At the r²SCAN+rVV10 with HSE06 band edges level, AlGaN2(010) [Pmc2_1] [wurtzite (10-10)] deposited on HgCdO2(100) [C2/m] shows a valence offset (film less substrate) of -0.11 eV and a conduction offset (film less substrate) of 2.43 eV.
At the r²SCAN+rVV10 with HSE06 band edges level, P3221 SiO2(10-10) on C2/c BiVO4(010) shows a valence offset (film less substrate) of -1.48 eV and a conduction offset (film less substrate) of 3.24 eV.
According to HSE06, I-42d ZnSnSb2(110) on F-43m InSb(110) (remark: not checked against measurements) has a valence offset (film less substrate) of 0.09 eV and a conduction offset (film less substrate) of 0.36 eV.
At the r²SCAN+rVV10 with HSE06 band edges level, Fd-3m Lu2Ti2O7(100) on Pca21 ZrO2(100) shows a valence offset (film less substrate) of -0.68 eV and a conduction offset (film less substrate) of -1.91 eV.
At the r²SCAN+rVV10 with HSE06 band edges level, SrHfO3(010) [Pnma] deposited on PbBrF(001) [P4/nmm] shows a valence offset (film less substrate) of 1.49 eV.
At the r²SCAN+rVV10 with HSE06 band edges level, HfSiO4(110) [I4_1/amd] deposited on FeF2(101) [P4_2/mnm] shows a valence offset (film less substrate) of -2.42 eV and a conduction offset (film less substrate) of 1.16 eV.
At the r²SCAN+rVV10 with HSE06 band edges level, InSb(111)A [F-43m] deposited on BaSi2O5(100) [Pnma] shows a valence offset (film less substrate) of 4.03 eV and a conduction offset (film less substrate) of -2.56 eV.
At the HSE06 level, P-4m2 InGaAs2(100) [zincblende (110)] on F-43m GaSb(110) (remark: not checked against measurements) shows a valence offset (film less substrate) of -0.59 eV and a conduction offset (film less substrate) of -0.66 eV.
At the HSE06 level, CdSnAs2(110) [I-42d] deposited on CuI(110) [F-43m] (remark: not checked against measurements) shows a valence offset (film less substrate) of 0.18 eV and a conduction offset (film less substrate) of -2.17 eV.
According to HSE06, AlAs(110) [F-43m] deposited on CuInS2(110) [I-42d] has a valence offset (film less substrate) of 0.22 eV.
At the r²SCAN+rVV10 with HSE06 band edges level, CaCd2As2(0001) [P-3m1] deposited on AcCl3(10-10) [P6_3/m] shows a valence offset (film less substrate) of 3.78 eV and a conduction offset (film less substrate) of -1.59 eV.
At the r²SCAN+rVV10 with HSE06 band edges level, Fddd SrN6(001) on Cmcm SnSe(010) shows a valence offset (film less substrate) of -3.71 eV and a conduction offset (film less substrate) of 0.71 eV.
At the r²SCAN+rVV10 with HSE06 band edges level, ZnSnP2(100) [I-42d] deposited on BeTe(100) [F-43m], fit 2 (remark: not checked against measurements) shows a valence offset (film less substrate) of 0.30 eV and a conduction offset (film less substrate) of -0.36 eV.
At the r²SCAN+rVV10 with HSE06 band edges level, Ia-3 La2O3(110) on Pbam Bi2Al4O9(100) shows a valence offset (film less substrate) of 0.01 eV and a conduction offset (film less substrate) of 1.06 eV.
At the r²SCAN+rVV10 with HSE06 band edges level, KI(100) [Fm-3m] deposited on RbGeI3(110) [Pm-3m] shows a valence offset (film less substrate) of -1.47 eV and a conduction offset (film less substrate) of 2.88 eV.
According to r²SCAN+rVV10 with HSE06 band edges, Fm-3m AgBr(100) on I-42m Cu2CdGeSe4(001) has a valence offset (film less substrate) of -0.75 eV and a conduction offset (film less substrate) of 0.37 eV.